Ag1 Mg1 Sn1 (110) [F-43m] (4.6 Å slab) was studied in r²SCAN+SOC (remark: doubtful: it includes the strain energy of another functional's geometry), where its surface formation energy equals 0.8 J/m2.
Within HISS, the (111) surface of L12 MnPd3 [Pm-3m] (4.4 Å film) (remark: doubtful: it includes the strain energy of another functional's geometry) is found to have a surface formation energy of 1.3 J/m2.
PuGa2 [Fd-3m] was studied in PBEsol, where its magnetic moment per atom equals 1.8 Bohr magnetons per atom.
Within SOGGA, a phosphorus substitutional on oxygen (P_O) (next to 4 La) in La2 O5 Sn1 [Pbam] (on 1 of 20 sublattice sites) is found to have a total magnetic moment per cell of 0.999 μB and a maximum local spin moment of 0.286 μB.